DFT results

LAK on r²SCAN geometries run on amorphous InGaZnO₄ (a-InGaZnO₄), O atom (bonded to 1 Ga and 3 Zn; 2.71 Å from the defect) at an O vacancy holding one H (charge +1; as H on metal; the missing O was bonded to 2 In and 2 Zn; nearest metals In at 2.0 Å, Zn at 2.2 Å, Zn at 2.2 Å, In at 2.6 Å and Zn at 3.2 Å) (remark: such values missed their lab check; a learned potential made the glass) finished: ¹⁷O quadrupole coupling constant (C_Q) = 2.87 MHz